DFT results

The reaction [C2F3O2]* + HfCl4 → Cl* + [C2F3O2]HfCl3 at a full inhibitor layer of CF3COOH (bound by CF3COOH + OH* → C2O2F3* + H2O; 3.4 per nm²) on a-SiO$_{2}$ with a surface OH coverage of 4.1 per nm² (1.45 nm² supercell) was studied in optB88-vdW//r²SCAN+rVV10 (remark: not checked against measurements; an unconfirmed saddle; one patch of a glass that a learned potential made; the slab has a lower form), where its energy of the transition state with respect to the separated reactants equals 0.43 eV and its E$_{a}$ from the adsorbed state equals 1.19 eV.